First-principles data

formula, symmetry, system, functional, remark, result
Rh(111) with 1.0×10¹⁴ cm⁻² Br adsorbed on the terrace, -, "etch step *Rh + *Br → RhBr(g) (the Rh is an adatom, and takes Br from the terrace), surface unit cell of 0.99 nm²", r2SCAN+rVV10, r2SCAN+rVV10's magnetism here may be an artefact; the open-shell product is less sure, zero-point correction to the reaction energy (to the separated products) -0.03 eV
the gas-phase reaction Mo(NMe2)6 + H2O → Mo(NMe2)5(OH) + HNMe2, -, -, transition-state theory on ωB97M(2)//PBE0-D3(BJ), not checked against measurements; the barrier from the reactants' complex may be much higher, log10 of the rate per molecule in s⁻¹ under 100 Pa of the co-reactant (200 °C) -18.7; log10 of the rate per molecule in s⁻¹ under 100 Pa of the co-reactant (300 °C) -15.1; log10 of the rate per molecule in s⁻¹ under 100 Pa of the co-reactant (400 °C) -12.5
pristine amorphous HfO2, -, "reaction [C2H6N]* + MoCl5 → Cl* + [C2H6N]MoCl4* at a full inhibitor layer of (dimethylamino)trimethylsilane (bound by SiMe3(NMe2) → SiC3H9* + C2H6N*; 0.8 per nm²), lateral cell area 1.19 nm², under 10 Pa of gas", transition-state theory on rev-vdW-DF2//r2SCAN+rVV10, "not checked against measurements; from a constrained structure, not a true saddle; one patch of a glass that a learned potential made; the true top may be higher; with estimated vibrations", Arrhenius activation energy of the reaction from the adsorbed state (400 °C) 1.79 eV; log10 of the rate constant of the reaction from the adsorbed state in s⁻¹ (400 °C) -0.2; log10 of the reverse rate constant in s⁻¹ (400 °C) -1.7; log10 of the reaction probability per collision (400 °C) 0.0
polar orthorhombic HfO2 doped with 3.12% Ca (cation-site basis) with both compensating (1.56%) and uncompensated (1.56%) vacancies on the O sites, -, "zero stress, single Hf31CaO62 SQS, lowest-energy unconstrained switching path found, 32 f.u. reversed", HSE06 on r2SCAN+rVV10 geometries, not checked against measurements; a path that begins at a vacancy wasn't tried, switching barrier 65.6 meV per formula unit
"Si-doped t-ZrO2 (P42/nmc, 6.25% Si on cation sites)", -, "lattice-matched to the polar phase's (111) plane under -3% biaxial strain, own minimum-energy orientation, cation disorder from a single Zr30Si2O64 SQS", r2SCAN, "the same calculation in r2SCAN+rVV10 missed its lab check; the tetragonal cell is distorted, and is tetragonal only on average", "mean static permittivity (at fixed strain) 30.6; static permittivity normal to the film (at fixed strain, with its fourfold axis at about 55° to the film's normal) 31.2; lowest principal static permittivity (at fixed strain) 19.2; middle principal static permittivity (at fixed strain) 34.0; highest principal static permittivity (at fixed strain) 38.4"
gas-phase reaction TaF5(NHMe2) → TaF5 + HNMe2, -, -, a collision-limit estimate on PBE0-D3(BJ), not checked against measurements, log10 of an upper bound on the high-pressure rate constant in s⁻¹ (200 °C) 3.4; log10 of an upper bound on the high-pressure rate constant in s⁻¹ (300 °C) 6.0; log10 of an upper bound on the high-pressure rate constant in s⁻¹ (400 °C) 7.8
non-crystalline Al2O3 with 7.2 surface OH groups per square nanometer, -, "reaction [C4H12NSi]* + Mo(PhEt)2 → [C4H12NSi]Mo(PhEt)* + PhEt (Mo(PhEt)2 = bis(ethylbenzene)molybdenum) at a full inhibitor layer of bis(dimethylamino)dimethylsilane (bound by SiMe2(NMe2)2 + H* → SiC4H12N* + C2H7N; 1.8 per nm²), less one molecule per cell,, 1.11 nm² surface unit cell", rev-vdW-DF2//r2SCAN+rVV10, not checked against measurements; one patch of a glass that a learned potential made; the slab has a lower form, reaction energy (from the separated reactants to the separated products) 1.78 eV
pseudomorphic Ti on Pd(110), -, 3 monolayers, r2SCAN+rVV10, the program warned about an electronic state; the slab's magnetism may be an artefact, work function 3.41 eV; shortest distance from the first layer to substrate Pd 2.61 Å; Bader charge per atom of the first layer 1.04 e; magnitude of the top layer's Hirshfeld spin moment per atom 0.27 μB; top layer's d-band centre relative to the Fermi level 1.21 eV
"cyclo[CCHCHCHCHCH] adsorbate on CsCl-type RuSi(110), Ru/Si-terminated", -, -, rev-vdW-DF2, -, shortest bond from adsorbate C to surface Si 1.89 Å; shortest bond from adsorbate C to surface Ru 2.31 Å; longest C-C bond length within the adsorbate 1.45 Å
MoH((CH3)3CN)2Cl adsorbed on Mo(110), -, -, rev-vdW-DF2, a ligand is bound by another atom than usual, longest C-N bond length within the adsorbate 1.52 Å; Mo-C bond length within the adsorbate 2.63 Å; longest Mo-H bond length within the adsorbate 2.16 Å; Mo-Cl bond length within the adsorbate 2.65 Å
the gas-phase reaction La(NEtMe)3 → LaH(NEtMe)2 + MeN=CHMe, -, -, ωB97M-V//PBE0-D3(BJ), not checked against measurements, reaction enthalpy at 298 K 169.6 kJ/mol; Gibbs energy of reaction at 298 K and 1 bar 113 kJ/mol; Gibbs energy of reaction at 500 K and 1 bar 72 kJ/mol; Gibbs energy of reaction at 700 K and 1 bar 30 kJ/mol
glassy InGaZnO4, -, "O atom (bonded to 1 In and 3 Zn at 1.89 to 2.29 Å), melt-quench model no. 3, without defects", r2SCAN with semicore states, such values missed their lab check; a learned potential made the glass, quadrupole coupling C_Q of ¹⁷O 1.42 MHz
rock-salt MgO, -, magnesium-site iron, HSE06, -, "distance from the Fe atom to its nearest neighbour, O (charge -1) 2.22 Å; displacement of the Fe atom from the lattice site (charge -1) 0.00 Å"
amorphous In-Ga oxide (In:Ga = 1:1), -, "O atom (bonded to 2 In and 1 Ga; 3.17 Å from the defect) at an O vacancy holding one H (charge +1; as H on metal; the missing O was bonded to 1 In and 2 Ga; nearest metals Ga at 1.8 Å, In at 2.0 Å, Ga at 2.7 Å, Ga at 3.0 Å and In at 3.2 Å)", r2SCAN, "not checked against measurements; a learned potential made the glass; without the cell's charged background, about 0.2 eV higher per unit of positive charge; with the core hole its sign may differ", initial-state O 1s binding-energy shift (relative to its element's mean in the defect-free film) -0.33 eV; initial-state O 1s binding-energy shift (relative to the same atom without the defect) 0.08 eV
polar orthorhombic (Pca21) ZrO2 with Sr on 3.12% of the cation sites and compensating vacancies on 1.56% of the O sites, -, "(111) epitaxial film, biaxial strain of 0%, alloy modelled by one Zr31SrO63 SQS, spatially uniform switching by oxygen transit through the metal planes, via Pbcm", r2SCAN+rVV10, -, volume per cation site (at the transition state) 33.57 Å³; calculated band gap (at the transition state) 3.8 eV
BaIrGe3, I4mm, r2SCAN structure, HSE06 + Boltzmann transport with a constant mean free path, the same calculation in r2SCAN missed its lab check; the mean Hall coefficient's sign depends on the scattering that is assumed, ordinary weak-field Hall coefficient at 295 K (negative if electron-like) (field along a) -0.459 ×10⁻¹⁰ m³/C; ordinary weak-field Hall coefficient at 295 K (negative if electron-like) (field along c) 1.90 ×10⁻¹⁰ m³/C; ordinary weak-field Hall coefficient at 295 K (negative if electron-like) (averaged over directions) 0.328 ×10⁻¹⁰ m³/C
"anatase TiO2:Nd,Ta (1 Nd and 1 Ta at Ti sites, 8-formula-unit cell)", -, "lowest in energy of the arrangements tried, relaxed to σij = 0, P1 space group, ideal anatase frame with a ≤ b, one domain, fixed-strain response at 0 K", PBEsol, "the same calculation in r2SCAN+rVV10 missed its lab check; the cell is polar, so this may be a frozen ferroelectric's response", "permittivity between fields of ±1 MV/cm (along a) 51.6; polarization induced by 1 MV/cm (along a, in the stiffer sense) 4.41 μC/cm²; energy density stored at 1 MV/cm (along a, in the stiffer sense) 2.16 J/cm³; polarization induced by 1 MV/cm (along a, in the softer sense) 4.56 μC/cm²; energy density stored at 1 MV/cm (along a, in the softer sense) 2.29 J/cm³"
charge-compensated Y/Sc co-doped polar orthorhombic ZrO2 (Pca2_1) with Y on 6.25% and Sc on 6.25% of cation sites and vacancies on 3.12% of O sites, -, "0 GPa, one Zr28Y2Sc2O62 quasirandom supercell, spatially uniform +P to −P switching, cross-plane oxygen motion through Pbcm", r2SCAN+rVV10, a more distorted form of the stress-free polar phase is lower, mean travel of the anions relative to the cations 0.777 Å; effective charge of an anion over its travel -2.00 e
elementary step (CH3)2NNH2* + * → CH3N(CH2)NH2* + H* on Ru(0001), -, -, optB88-vdW//rev-vdW-DF2, not checked against measurements, reaction energy (each species adsorbed separately) -0.39 eV
hydrogen-passivated silicon (110) surface outside the reaction site, -, "reaction AlCl3(g) → AlCl2* + Cl* (dissociative adsorption) at two bonded surface atoms (bare Si and bare Si), surface cell area 1.25 nm²", RPBE//r2SCAN+rVV10, r2SCAN+rVV10 missed its lab check on barriers; a higher saddle may lie on the way; the saddle covers only a later part of the step, activation barrier (from the start of the path) 0.02 eV; transition-state energy (relative to the separated reactants) -1.18 eV; reverse barrier -0.01 eV
epsilon-Cu3Sn, Pmmn, "orientation-averaged, single crystal, totally diffuse boundaries (p = 0), setting with a < b", PBEsol + a Boltzmann size-effect model, not checked against measurements; its bulk resistivity comes from a calculation that missed its lab check, thin-film resistivity at 295 K (5 nm thick) 14.7 μΩ cm; thin-film resistivity at 295 K (10 nm thick) 10.5 μΩ cm; thin-film resistivity at 295 K (20 nm thick) 8.23 μΩ cm; thin-film resistivity at 295 K (50 nm thick) 6.79 μΩ cm
non-crystalline In–Ga–Zn oxide with [In]:[Ga]:[Zn] = 1:4:1, -, "O atom (bonded to 3 Ga; to 3 Ga and 1 Zn without the defect; 3.07 Å from the defect) at an O vacancy (charge +2; the missing O was bonded to 1 In and 2 Ga; nearest metals Ga at 2.4 Å, In at 2.5 Å, Ga at 2.9 Å, Ga at 2.9 Å and Ga at 3.3 Å)", r2SCAN, "not checked against measurements; a learned potential made the glass; without the cell's charged background, about 0.2 eV higher per unit of positive charge; with the core hole its sign may differ", initial-state O 1s binding-energy shift (relative to its element's mean in the defect-free film) 0.44 eV; initial-state O 1s binding-energy shift (relative to the same atom without the defect) 0.03 eV
dual cation-doped m-HfO2 (P21/c) with La on 6.25% and Sc on 6.25% of cation sites and charge-compensating vacancies on 3.12% of O sites, -, "stress-free, Hf28La2Sc2O62 SQS supercell, one configuration", r2SCAN, not checked against measurements, calculated band gap (counting any defect levels) 4.5 eV
gaseous Rh(O)H⁺, -, "quartet, cation of: hydridooxorhodium", ωB97X-D3(BJ), -, harmonic wavenumber (mode 1 of 3 in ascending order) 754 cm-1; harmonic wavenumber (mode 2 of 3 in ascending order) 845 cm-1; harmonic wavenumber (mode 3 of 3 in ascending order) 2238 cm-1
one I atom replacing one Si atom 4.5 Å under the Si-terminated (011) face of IrSi, -, lattice parameters b < a < c, RPBE on rescaled rev-vdW-DF2 geometries, "the same calculation in rev-vdW-DF2 missed its lab check on pure metals; a whole plane shifted sideways, so it may depend on the slab's size", "substitution energy (I taken from gaseous HI minus ½ H2, Si returned to solid Si) 3.95 eV"
single N-for-O substitution in amorphous-phase Ga2O3, -, "site mean, EF set to the CBM, μ values = ½E(N2) and ½E(O2)", HSE06, "a learned potential made the glass; not checked against measurements, and a related check on crystals missed; a single hole may be bound too weakly", formation energy (charge 0) 4.71 eV
polar orthorhombic (Pca21) ZrO2, -, "(111)-oriented film, ε = +3% (biaxial), monodomain, x1 along the long cell axis, x3 along P referenced to fluorite", r2SCAN, not checked against measurements, elastic constant C44 71 GPa; elastic constant C55 23 GPa; elastic constant C66 76 GPa
4H-SiC, -, "carbon-site zinc, 4H polytype, C(h) site, q = -1, 1 unpaired electron, no phonon-carrier scattering, defect concentration 1×10²⁰ cm⁻³, directionally averaged", r2SCAN + T-matrix and Boltzmann transport, "this method missed its lab check on dopants that give free carriers; leaves out scattering by the defect's spin or reorientation; rough, as its electronic state depends on the k-points", lattice thermal conductivity at 300 K (with only the defect's mass change) 215 W/(m K)
clean copper (111) surface, -, "reaction Hf(NMe2)4 → C8H23HfN4* + H* (by C-H scission; Hf(NMe2)4 = tetrakis(dimethylamido)hafnium) at a full inhibitor layer of 1,3-dimethylimidazol-2-ylidene (bound by IMe → C5H7N2* + ½ H2; 3.4 per nm²), less one molecule per cell,, lateral cell area 1.48 nm², under 10 Pa of gas", transition-state theory on rev-vdW-DF2//r2SCAN+rVV10, "not checked against measurements; from a constrained structure, not a true saddle; its electronic state is in doubt; the inhibitors move aside, over an unknown barrier; with estimated vibrations", Arrhenius activation energy of the reaction from the adsorbed state (250 °C) 1.64 eV; log10 of the rate constant of the reaction from the adsorbed state in s⁻¹ (250 °C) -5.9; log10 of the reaction probability per collision (250 °C) -18.0
SiCl3N(C(CH3)(NCH3))(CH3) adsorbed on the mixed Ni/Si-terminated NiSi(111) surface, -, -, rev-vdW-DF2, "a lower, chelated state may have been missed", zero-point energy change on adsorption 0.02 eV; net Bader charge on the adsorbate -1.35 e; work function change on adsorption (one adsorbate per 1.54 nm²) -0.44 eV; highest harmonic wavenumber of the adsorbate 3067 cm-1
gaseous Nb(OH)4, -, name: tetrahydroxoniobium, r2SCAN-D4//ωB97X-D3(BJ), not checked against measurements, vertical ionization energy 6.69 eV; adiabatic ionization energy 5.69 eV; adiabatic electron affinity 0.26 eV; anion vertical detachment energy 0.94 eV
clean tungsten (110) surface, -, "reaction [C5H4N]* + HfCp(NMe2)3 → NMe2* + [C5H4N]Hf(C5H5)(NMe2)2* (HfCp(NMe2)3 = (cyclopentadienyl)tris(dimethylamido)hafnium) at a full inhibitor layer of pyridine (bound by pyridine → C5H4N* + ½ H2; 4.7 per nm²), 1.48 nm² surface unit cell", r2SCAN+rVV10, "not checked against measurements; from a constrained structure, not a true saddle", transition-state energy (relative to the separated reactants) 5.21 eV; activation barrier (from the adsorbed state) 5.92 eV